DFT results

- diamond cubic Si (space group Fd-3m), Sb on Si's site next to interstitial C, charge +2, spin 1/2, about Cs symmetry, nucleus: Si with 4 Si at 2.34 to 2.36 Å, 3.25 Å from the atom with the most spin, mean of 2 alike: DD-PBE0 on HSE06 geometries (remark: the isotropic part lacks core polarization) isotropic HFCC of ²⁹Si -18.6 MHz, axial spin-dipolar term b of the ²⁹Si A-tensor (A∥ = a_iso + 2b) -5.22 MHz